Calculated properties

1. Si0.66N0.34:H glass (6 at.% H, mass density 2.383 g cm⁻³): r2SCAN+rVV10 (remark: a learned potential made the glass; this method failed its lab check; its conductivities tend to be low) k_AF (T = 100 K) 0.401 W/(m·K), k_AF (T = 150 K) 0.573 W/(m·K), k_AF (T = 200 K) 0.683 W/(m·K), k_AF (T = 250 K) 0.756 W/(m·K), k_AF (T = 400 K) 0.864 W/(m·K), k_AF (T = 500 K) 0.897 W/(m·K)
2. GaSnOx glass (Ga:Sn = 87:13): r2SCAN+rVV10 (remark: a learned potential made the glass; this method failed its lab check; its conductivities tend to be low) k_AF (T = 100 K) 0.483 W/(m·K), k_AF (T = 150 K) 0.651 W/(m·K), k_AF (T = 200 K) 0.764 W/(m·K), k_AF (T = 250 K) 0.842 W/(m·K), k_AF (T = 400 K) 0.965 W/(m·K), k_AF (T = 500 K) 1.00 W/(m·K)